Calculated properties

non-crystalline SiO₂ with 4.1 surface OH groups per square nanometer, bis(diethylamino)silane adsorbed on a full inhibitor layer of (dimethylamino)trimethylsilane (bound by SiMe3(NMe2) + H* → SiC3H9* + C2H7N; 2.8 per nm²), less one molecule per cell,, 1.45 nm² supercell by HSE06-D3(BJ)//r²SCAN+rVV10 (remark: not checked against measurements; one patch of a glass that a learned potential made; the slab has a lower form) -> molecular adsorption energy (negative if bound) -0.75 eV
a-Si₃N₄ with 4.3 NH₂/nm² and 4.3 NH/nm², Hf(NO3)4 adsorbed on a full inhibitor layer of acetylacetone (enol) (bound by Hacac + NH2* → C5H7O2* + NH3; 3.4 per nm²), less one molecule per cell,, 1.16 nm² supercell by rev-vdW-DF2//r²SCAN+rVV10 (remark: not checked against measurements; one patch of a glass that a learned potential made; the slab has a lower form) -> molecular adsorption energy (negative if bound) -1.51 eV
bare TiN(100), methanethiol adsorbed, 1.16 nm² cell by optB88-vdW//r²SCAN+rVV10 (remark: not checked against measurements) -> molecular adsorption energy (negative if bound) -0.78 eV
bare Ru(0001), (benzene)(1,3-cyclohexadiene)ruthenium adsorbed on a full inhibitor layer of acetic acid (bound by AcOH → C2H3O2* + ½ H2; 7.6 per nm²), less one molecule per cell,, 1.57 nm² cell by rev-vdW-DF2//r²SCAN+rVV10 (remark: not checked against measurements) -> molecular adsorption energy (negative if bound) -0.45 eV
non-crystalline Al₂O₃ with 7.2 surface OH groups per square nanometer, Mo(CO)6 adsorbed on a full inhibitor layer of hexafluoroacetylacetone (enol) (bound by Hhfac + OH* → C5HO2F6* + H2O; 2.7 per nm²), 1.11 nm² supercell by optB88-vdW//r²SCAN+rVV10 (remark: not checked against measurements; one patch of a glass that a learned potential made; the slab has a lower form) -> molecular adsorption energy (negative if bound) -0.69 eV
amorphous HfO2 with 6.7 OH per nm², tetrakis(dimethylamido)hafnium adsorbed on a full inhibitor layer of 2,2,6,6-tetramethyl-3,5-heptanedione (enol) (bound by Hthd + OH* → C11H19O2* + H2O; 1.7 per nm²), 1.19 nm² cell by optB88-vdW//r²SCAN+rVV10 (remark: not checked against measurements; one patch of a glass that a learned potential made) -> molecular adsorption energy (negative if bound) -0.92 eV
clean tungsten (110) surface, tetrakis(dimethylamido)hafnium adsorbed on a full inhibitor layer of aniline (bound by aniline → C6H6N* + ½ H2; 2.0 per nm²), 1.48 nm² supercell by r²SCAN+rVV10 (remark: not checked against measurements; its electronic state is in doubt) -> molecular adsorption energy (negative if bound) -1.01 eV